Simulation summary

formula & symmetry & theory & remark & E_rel (reference: P4mm ordering, 29% unlike pairs) [meV atom⁻¹] \\
\hline
Mg2HgZnO4 & I4mm & LDA & doubtful: it includes the strain energy of another functional's geometry & -3.749 \\
Mg2CdZnO4 & #44 & PBEsol+U & doubtful: it includes the strain energy of another functional's geometry & -6.208 \\